Calculations on the (11-20) facet of Sc-Pt-Ag-Zn compound Sc4Pt2AgZn in R-3m, #166 (d_slab = 4.7 Å) with r²SCAN yield a DOS near EF (about ±0.2 eV) of 0.851 states/eV per atom.
Calculations on a Sb atom occupying a Te lattice site (SbTe) in Ga2TeSe in P6_3mc, #186 (+0.8% biaxial strain in the (0001) plane, 1/8 doping) with rev-vdW-DF2 yield a cell parameter a of 3.987 Å, an average bond length at the dopant site (3 nearest neighbors) of 2.636 Å and a per-atom volume change ΔV/V0 of -0.648 %.